Within r2SCAN, a Se substitutional on Te (site 1 of 2) in rhombohedral La8PtAs3Te4 [R-3m] (1 out of 8) is found to have a substitutional energy of -0.53 eV.